Calculated properties

RbMoSbO6 (space group #74)
functional: a fit to the RPA's screening (on r2SCAN's bands)
range-separation parameter μ: 1.29 Å⁻¹

Ti4MnRu3 (space group #123)
functional: Meep, on r2SCAN
extinction ratio of the wire-grid polariser at a wavelength of 365 nm: 43.4 dB
TM transmittance of the wire-grid polarizer at 365 nm: 63 %

BiZrO4 (space group #2)
functional: r2SCANh
remark: with spin-orbit coupling
energy above the convex hull of competing phases: 53 meV atom⁻¹

InAsSe (space group C2/m), temperature: 300, grain: 20
functional: r2SCAN+rVV10
largest principal value of the r2SCAN BTE lattice thermal conductivity tensor at 300 K: 8.20 W/(m K)
isotope-pure κ_ph at T = 300 K, averaged over directions (BTE, r2SCAN): 4.39 W/(m K)
4ph scattering rate Γ_4ph normalised by the total rate for heat-carrying modes at 300 K (BTE with r2SCAN force constants): 10.3 %
MFP below which phonons contribute 50% of κ_lat at 300 K (r²SCAN, BTE): 33.1 nm
lattice thermal conductivity along the a axis at 300 K from the Boltzmann transport equation with r2SCAN: 3.79 W/(m K)
κ_ph(300 K) parallel to b from the Peierls–Boltzmann equation at the r²SCAN level: 8.20 W/(m K)

NaInSi2O6 (space group C2/c)
functional: r2SCAN with the gap of HSE06, with independent particles
film extinction coefficient at 633 nm: 0.00
real part of the film's complex refractive index at 633 nm: 1.66

BaS3 (space group #113)
functional: Pollmann-Büttner model on r2SCAN+rVV10, with the ions' screening
direct excitonic binding energy corrected for screening by lattice polarization: 0.1051 eV
radius of the direct exciton with lattice screening: 7.7 Å

Ti2SnO6 (space group P42/mnm), (110) surface
functional: r2SCAN+rVV10
surface formation energy: 0.99 J m⁻²

Cu5Ge (space group P-62m)
functional: r2SCAN
net magnetization: 0.00 μB per atom

BaSb (space group P-62m)
functional: HSE06
theoretical smallest direct gap: 1.17 eV

YPt2Si2 (space group #139)
functional: r2SCAN+rVV10
V/N: 16.9 Å³ per atom

MnNi2 (space group #141)
functional: r2SCAN+DMFT at 600 K with a fixed double counting, paramagnetic, with an assumed rate for phonons
DMFT resistivity at 600 K: 101 μΩ·cm
paramagnetic DMFT Seebeck coefficient at 600 K: 22 μV/K

CoScTe (space group #216)
functional: r2SCAN
lattice thermal conductivity along the a axis at 300 K from the Boltzmann transport equation with r2SCAN: 15.01 W/(m K)
κ_ph(300 K) parallel to b from the Peierls–Boltzmann equation at the r²SCAN level: 15.01 W/(m K)
c-axis phonon thermal conductivity κ_ph at T = 300 K (Boltzmann transport equation, r²SCAN meta-GGA): 15.01 W/(m K)
MFP below which phonons contribute 50% of κ_lat at 300 K (r²SCAN, BTE): 41.0 nm
isotope-pure κ_ph at T = 300 K, averaged over directions (BTE, r2SCAN): 15.73 W/(m K)
4ph scattering rate Γ_4ph normalised by the total rate for heat-carrying modes at 300 K (BTE with r2SCAN force constants): 5.0 %